crystal, symmetry, case, method, remark, result
h-BN, P6_3/mmc, "defect pair of a carbon atom occupying a boron lattice site and a nitrogen monovacancy (C_B–V_N), at the experimental lattice parameters, charge state 0", r²SCAN, such values missed their lab check, "initial-state shift in N 1s core-electron binding energy (ΔCEBE) from its perfect-crystal value, for a single atom 3.6 Å from the defect center 0.11 eV"
wurtzite AlN, -, "defect pair of a calcium atom occupying an aluminum lattice site and a scandium atom occupying an aluminum lattice site (Ca_Al–Sc_Al), in the q = -1 charge state", r²SCAN, such values missed their lab check, "initial-state shift in N 1s core-electron binding energy (ΔCEBE) from its perfect-crystal value, for a single atom 3.6 Å from the defect center -1.13 eV; initial-state shift in N 1s core-electron binding energy (ΔCEBE) from its perfect-crystal value, for a single atom 4.3 Å from the defect center 0.07 eV"